First-principles data

Ag2CaIn5 (Immm, #71), Zn on the Ag site (Zn(Ag)), substituted fraction x = 1/6; r2SCAN; density of states within about 0.4 eV of the Fermi energy: 0.294 states/eV per atom
Ag2BRh4Sc2 (I4/mmm, #139); r2SCAN; density of states within about 0.4 eV of the Fermi energy: 0.357 states/eV per atom; polycrystalline shear modulus in the Voigt-Reuss-Hill approximation: 62.94 GPa; Hill Young's modulus EH: 168.1 GPa; second-order elastic constant C11: 282.1 GPa; second-order elastic constant C12: 81.78 GPa; second-order elastic constant C13: 138.4 GPa
ordered Ag2Te0.5Se2.5 (I4/m, #87); WC; density of states within about 0.4 eV of the Fermi energy: 0.462 states/eV per atom
Ta3NbW8 (P3m1), Zr substituting for Ta (next to 3 Nb and 5 W), 1 in 12; HSE06; density of states within about 0.4 eV of the Fermi energy: 0.444 states/eV per atom
Nb2PdSe6 (C2/m, #12); HSE06; density of states within about 0.4 eV of the Fermi energy: 0.127 states/eV per atom
ordered W0.5Mo0.5Al5 (P312, #149); HSE06; density of states within about 0.4 eV of the Fermi energy: 0.141 states/eV per atom
N3NbTiZr (I4mm, #107), neutral Nb monovacancy (V(Nb)), calculated in a cell of 30 atoms; PBEsol; density of states within about 0.4 eV of the Fermi energy: 0.325 states/eV per atom
Ge2Sn (Pmm2, #25); optB88-vdW; density of states within about 0.4 eV of the Fermi energy: 0.082 states/eV per atom
Ti4BiSb3 (R3); HSE12s; density of states within about 0.4 eV of the Fermi energy: 0.452 states/eV per atom; ΔH_mix relative to TiBi (P213) and TiSb (P213): 5.520 meV/atom
BiLaTe2Y2 (C2/m, #12); r2SCAN; density of states within about 0.4 eV of the Fermi energy: 0.530 states/eV per atom; polycrystalline shear modulus in the Voigt-Reuss-Hill approximation: 29.61 GPa; Hill Young's modulus EH: 76.26 GPa; ΔH_mix relative to Y3BiTe2 (Immm) and La3BiTe2 (Immm): 10.55 meV/atom; Hill-averaged Poisson ratio: 0.288; longitudinal wave velocity of the polycrystalline aggregate: 3.824 km s⁻¹
Al2CuPtRu2 (Cmmm, #65), neutral antisite Ru on the Cu sublattice (Ru(Cu)), calculated in a cell of 24 atoms; PBEsol; density of states within about 0.4 eV of the Fermi energy: 0.763 states/eV per atom
AuSc4Zn3 (P4/mmm, #123), Li on the Zn site (Li(Zn)) (site 3 of 3), substituted fraction x = 1/12; r2SCAN; density of states within about 0.4 eV of the Fermi energy: 0.677 states/eV per atom
ordered Hf0.25Zr0.75N (P-6m2, #187), Pb on the Hf site (Pb(Hf)), substituted fraction x = 1/4; PBEsol; density of states within about 0.4 eV of the Fermi energy: 0.272 states/eV per atom
CoPdScZn (F-43m, #216), neutral Sc monovacancy (V(Sc)), calculated in a cell of 32 atoms; PBEsol; density of states within about 0.4 eV of the Fermi energy: 0.589 states/eV per atom
AlGeTa4 (I422, #97), neutral antisite Ta on the Ge sublattice (Ta(Ge)), calculated in a cell of 24 atoms; optB88-vdW; density of states within about 0.4 eV of the Fermi energy: 0.716 states/eV per atom
Ba3BiO9Sc2 (P-3m1, #164), neutral antisite Sc on the Ba sublattice (Sc(Ba)) (site 1 of 2), calculated in a cell of 30 atoms; PBEsol; density of states within about 0.4 eV of the Fermi energy: 0.490 states/eV per atom
Fe6GaGe (P-6m2), neutral N interstitial, 24-atom cell; HSE06; density of states within about 0.4 eV of the Fermi energy: 0.356 states/eV per atom; degree of spin polarisation around EF: -30.66 %; net spin magnetic moment per cell: 49.13 μB; maximum atom-resolved spin moment: 2.939 μB
Ge4Ir3Pt (Pm, #6), neutral Ge self-interstitial (Ge(i)), calculated in a cell of 32 atoms; BLYP; density of states within about 0.4 eV of the Fermi energy: 0.210 states/eV per atom
Co2As (dicobalt arsenide) (P-62m, #189), P on the As site (P(As)) (site 1 of 2), substituted fraction x = 1/9; PBEsol; density of states within about 0.4 eV of the Fermi energy: 1.062 states/eV per atom; degree of spin polarisation around EF: -56.30 %; net spin magnetic moment per cell: 9.779 μB; maximum atom-resolved spin moment: 0.845 μB
Si4Zr5 (P6_3/mcm, #193), neutral Si monovacancy (V(Si)) (8-fold site), calculated in a cell of 36 atoms; r2SCAN; density of states within about 0.4 eV of the Fermi energy: 0.511 states/eV per atom
C5TaTi3W (R3m, #160), neutral C monovacancy (V(C)) (site 2 of 5), calculated in a cell of 40 atoms; HSE06; density of states within about 0.4 eV of the Fermi energy: 0.224 states/eV per atom
Ni4P2Zr (P4_2/mnm, #136), W on the Zr site (W(Zr)), substituted fraction x = 1/4; HSE06; density of states within about 0.4 eV of the Fermi energy: 0.452 states/eV per atom
Cu2InPd (P4/mmm, #123), Fe on the Cu site (Fe(Cu)), substituted fraction x = 1/16; GAM; density of states within about 0.4 eV of the Fermi energy: 0.427 states/eV per atom; degree of spin polarisation around EF: -14.09 %; net spin magnetic moment per cell: 2.581 μB; maximum atom-resolved spin moment: 3.050 μB
Hf2S4Se2Ta (P3m1, #156), Fe on the Ta site (Fe(Ta)), substituted fraction x = 1/4; r2SCAN+rVV10 (remark: doubtful); density of states within about 0.4 eV of the Fermi energy: 0.180 states/eV per atom
AuCu11Ga12Mn12 (P-62m, #189); HSE06; density of states within about 0.4 eV of the Fermi energy: 0.320 states/eV per atom; degree of spin polarisation around EF: -51.15 %; maximum atom-resolved spin moment: 4.040 μB
Au4Ba15Ga4Y (I4mm, #107); r2SCAN; density of states within about 0.4 eV of the Fermi energy: 0.902 states/eV per atom
Hf2N (dihafnium nitride) (Pnnm, #58), neutral H interstitial (H(i)), calculated in a cell of 24 atoms; r2SCAN+SOC; density of states within about 0.4 eV of the Fermi energy: 0.377 states/eV per atom
ordered W0.5Mo4.5Ge3 (C2, #5), vanadium on the Mo site (6-fold site), substituted fraction x = 1/18; MS0; density of states within about 0.4 eV of the Fermi energy: 0.625 states/eV per atom
Zr3Pt (Pm-3n); r2SCAN-L; density of states within about 0.4 eV of the Fermi energy: 1.106 states/eV per atom
AgAu4CaMg (I-4m2, #119); HSE06; density of states within about 0.4 eV of the Fermi energy: 0.284 states/eV per atom; ΔH_mix relative to CaMgAg5 (I-4m2) and CaMgAu5 (I-4m2): -38.74 meV/atom
CoNi2Pt2 (I4mm, #107), Ag on the Pt site (Ag(Pt)) (next to 4 Co, 4 Ni and 4 Pt), substituted fraction x = 1/10; r2SCAN; density of states within about 0.4 eV of the Fermi energy: 0.955 states/eV per atom; degree of spin polarisation around EF: -64.01 %; net spin magnetic moment per cell: 21.38 μB; maximum atom-resolved spin moment: 2.139 μB
W2N3 (ditungsten trinitride) (P6_3/mmc, #194), F on the N site (F(N)) (6-fold site), 4.17% F doping; optB88-vdW; density of states within about 0.4 eV of the Fermi energy: 0.376 states/eV per atom